Calculated properties

r2SCAN+rVV10 gives RbSbBrF₃ (P-1, no. 2) an aa component of the lattice thermal conductivity tensor at 300 K (BTE with r2SCAN force constants) of 0.77 W/(m K), a BTE-calculated b-direction phonon thermal conductivity κph at 300 K in r2SCAN of 0.62 W/(m K), a lattice thermal conductivity κL in the c direction at 300 K from the phonon BTE with the r2SCAN functional of 0.64 W/(m K), a phonon MFP at 50% of cumulative κL at 300 K from the Boltzmann transport equation with r2SCAN of 3.7 nm, an average lattice thermal conductivity κL at 300 K without isotope scattering (Boltzmann transport equation, r2SCAN) of 0.66 W/(m K) and a four-phonon contribution to the total scattering rate of heat-carrying phonons at 300 K (BTE, r2SCAN) of 17.2 %.

r2SCAN+rVV10 predicts that Ga2TeSe2 (I41md) has an aa component of the lattice thermal conductivity tensor at 300 K (BTE with r2SCAN force constants) of 3.14 W/(m K), a BTE-calculated b-direction phonon thermal conductivity κph at 300 K in r2SCAN of 3.14 W/(m K), a lattice thermal conductivity κL in the c direction at 300 K from the phonon BTE with the r2SCAN functional of 3.01 W/(m K), a phonon MFP at 50% of cumulative κL at 300 K from the Boltzmann transport equation with r2SCAN of 97.9 nm, an average lattice thermal conductivity κL at 300 K without isotope scattering (Boltzmann transport equation, r2SCAN) of 3.15 W/(m K) and a four-phonon contribution to the total scattering rate of heat-carrying phonons at 300 K (BTE, r2SCAN) of 14.3 %.

r2SCAN, from the optical spectrum gives CaRh6As4 (P-6m2) a free-carrier plasma energy of 2.97 eV.

DFT (r2SCAN) predicts that the (001) surface of Sc2GeSe (I41/amd) has a surface energy γ of 0.75 J m-2.

DFT (r2SCAN) predicts that CaMg3Zn (P21/m) has an E_form of -0.12 eV/atom.

Boltzmann equation in r2SCAN gives KAsTeO₆ (P312, no. 149) a fractional contribution of intermode tunnelling to κph at T = 300 K from the phonon Boltzmann equation in r2SCAN of 1.98 %, a ratio of κL in the most conductive direction to that in the least conductive at 300 K (Boltzmann transport, r²SCAN) of 7.36, a 300 K lattice thermal conductivity (LTC) in the lowest-κ direction from r2SCAN Boltzmann transport calculations of 1.53 W/(m K), an average phonon broadening relative to mode frequency at 300 K from the BTE with the r2SCAN functional of 1.25 % and a r²SCAN-calculated mean κph at 300 K of 8.03 W/(m K).

r2SCAN+DMFT at 600 K with J = 0.72 eV and a fixed double counting, paramagnetic, with an assumed rate for phonons predicts that hexagonal Fe₃Sn (j: 0.72, double counting: fixed, bands: r2scan, kelvin: 600) has a ρ (paramagnetic, DMFT, T = 600 K) of 119 uOhm cm.

DFT (r2SCAN) gives CuTaS₃ (Pnma, no. 62) a net magnetic moment μ of 0.00 Bohr magnetons per atom.